At the r2SCAN on r2SCAN+rVV10 geometries level, a surface Si atom (bonded to 4 Ti and 3 Si, and to Ga of the adsorbate; level with the adsorbate-free surface's top heavy atom) beside reacted GaMe3 (split into C2H6Ga (on Si and Ti) and CH3 (on Si and Ti)) on TiSi2(001) (Strukturbericht C54, clean surface) (coverage 0.64 per nm²) (remark: the thin slab distorts; the surface is metastable, as it has a lower form; other products may be lower) shows a Bader charge on Si in the ground state of -0.59 e and a final-state partial charge on Si from Bader analysis, including the charge of the core hole of -1.13 e.